HfMoCN(112̄0) surface (#156) (film thickness 5.9 Å) was studied in SevenNet-l3i5 (machine-learned potential), where its γ_surf equals 2.0 J/m^2.
Within PET-OMat-S (machine-learned potential), ScAlN₂(112̄0) surface (#156) (film thickness 5.0 Å) is found to have a γ_surf of 1.5 J/m^2.
Within DFT (r2SCAN), HfTiSi₂(010) surface (#11) (film thickness 5.6 Å) (remark: doubtful: it includes the strain energy of another functional's geometry) is found to have a γ_surf of 1.9 J/m^2.
Within DFT (PBEsol), a (112̄0) slab of Ti₂C (dititanium carbide) (#166) (film thickness 7.7 Å) (remark: doubtful: it includes the strain energy of another functional's geometry) is found to have a γ_surf of 3.3 J/m^2.
Within rev-vdW-DF2, Cd₃S₂Te(112̄0) surface (#164) (film thickness 8.0 Å) (remark: doubtful: it includes the strain energy of another functional's geometry) is found to have a γ_surf of 0.6 J/m^2.
MoCr₂Si₆(001) surface (#21) (film thickness 12.9 Å) was studied in DFT (PBE) (remark: doubtful), where its γ_surf equals 1.9 J/m^2.
TiNbSi₄(110) surface (#22) (film thickness 8.3 Å) was studied in MACE-MPA-0 (machine-learned potential), where its γ_surf equals 2.3 J/m^2.
α-gallia(0001) surface (film thickness 9.0 Å) was studied in PET-OMat-S (machine-learned potential), where its γ_surf equals 0.9 J/m^2.
CsNaCl₂(112̄0) surface (#166) (film thickness 4.4 Å) was studied in PET-MAD-S 1.6 (machine-learned potential), where its γ_surf equals 0.2 J/m^2.
Within PET-MAD-S 1.6+D3(BJ) (machine-learned potential), t-hafnium dioxide(100) surface (film thickness 3.6 Å) is found to have a γ_surf of 1.3 J/m^2.
Within DFT (r2SCAN), the (10-10) surface of TaN (P-62m) (15.1 Å film) (remark: doubtful: it includes the strain energy of another functional's geometry) is found to have a γ_surf of 3.5 J/m^2.
FeCo₂Pt(010) surface (#12) (film thickness 5.2 Å) was studied in PET-OMat-S (machine-learned potential), where its γ_surf equals 2.2 J/m^2.
W₂MoGe₂Si₄(100) surface (#42) (film thickness 9.2 Å) was studied in DFT (PBEsol), where its γ_surf equals 2.3 J/m^2.
The (010) surface of In2O3 (Pbcn) (5.6 Å film) was studied in MACE-MPA-0 (machine-learned potential), where its γ_surf equals 1.2 J/m^2.
BAlN₂(100) surface (#31) (film thickness 7.1 Å) was studied in DFT (PBE) (remark: doubtful: it includes the strain energy of another functional's geometry), where its γ_surf equals 0.9 J/m^2.
Within MACE-MPA-0 (machine-learned potential), MnFePtNi(110) surface (#99) (film thickness 7.6 Å) is found to have a γ_surf of 1.9 J/m^2.